Computed values

* 4H-SiC (P63mc), Ru on C's site, 4H polytype, quasi-cubic (k) C site, neutral: HSE06 (partly with r2SCAN force constants) + T-matrix (remark: not checked against measurements; from a small supercell, whose images affect the defect strongly; rough, as it relaxed to another structure than r2SCAN's; that move may be an artifact of one k-point) ν_res for phonon scattering 3.4 THz
* BN (boron nitride) (#216), copper interstitial, charge state +1: r2SCAN + T-matrix (remark: not checked against measurements; the defect's scattering is probably a little low; a weak resonance can come from the cell's size) ν_res for phonon scattering 2.3 THz
* alpha-Al2O3 (R-3c), In on Al's site, charge -2, In relaxed off the site: HSE06 (partly with r2SCAN force constants) + T-matrix (remark: not checked against measurements; the defect's scattering is probably a little low; a weak resonance can come from the cell's size) ν_res for phonon scattering 3.2 THz
* diamond (carbon), iron interstitial, neutral defect with 2 unpaired electrons: r2SCAN + T-matrix (remark: not checked against measurements; leaves out scattering by the defect's spin or reorientation) ν_res for phonon scattering 7.3 THz
* zinc-blende boron monophosphide (#216), substitutional antimony impurity at the phosphorus site, neutral charge state: r2SCAN + T-matrix (remark: not checked against measurements) ν_res for phonon scattering 4.5 THz
* hexagonal gallium mononitride, substitutional bismuth impurity at the gallium site, neutral charge state: r2SCAN + T-matrix (remark: not checked against measurements) ν_res for phonon scattering 2.1 THz
* zinc-blende aluminium arsenide (#216), substitutional boron impurity at the arsenic site, charge state -2: PBEsol (partly with r2SCAN force constants) + T-matrix (remark: not checked against measurements; the defect's scattering is probably a little low; a weak resonance can come from the cell's size) ν_res for phonon scattering 4.1 THz
* w-aluminium nitride, substitutional hafnium impurity at the aluminum site, charge state +1: PBEsol (partly with r2SCAN force constants) + T-matrix (remark: not checked against measurements; the defect's scattering is probably a little low; a weak resonance can come from the cell's size) ν_res for phonon scattering 2.9 THz
* elemental silicon-I, substitutional gallium, charge state -1: HSE06 (partly with r2SCAN force constants) + T-matrix (remark: not checked against measurements) ν_res for phonon scattering 3.1 THz
* zinc-blende indium monophosphide, substitutional tellurium impurity at the phosphorus site, charge state +1: r2SCAN + T-matrix (remark: not checked against measurements; the defect's scattering is probably a little low; a weak resonance can come from the cell's size) ν_res for phonon scattering 1.5 THz
* zinc-blende gallium monoarsenide, substitutional tin impurity at the arsenic site, charge state -1: HSE06 (partly with r2SCAN force constants) + T-matrix (remark: not checked against measurements; the defect's scattering is probably a little low; a weak resonance can come from the cell's size) ν_res for phonon scattering 1.9 THz
* cubic gallium monophosphide, hydrogen interstitial, charge state +1: HSE06 (partly with r2SCAN force constants) + T-matrix (remark: not checked against measurements; the defect's scattering is probably a little low; a weak resonance can come from the cell's size; rough, as an atom is too loosely held to be harmonic) ν_res for phonon scattering 1.9 THz
* zinc-blende aluminum monophosphide (#216), substitutional silicon impurity at the aluminum site, charge state +1: HSE06 (partly with r2SCAN force constants) + T-matrix (remark: not checked against measurements; the defect's scattering is probably a little low; a weak resonance can come from the cell's size) ν_res for phonon scattering 6.4 THz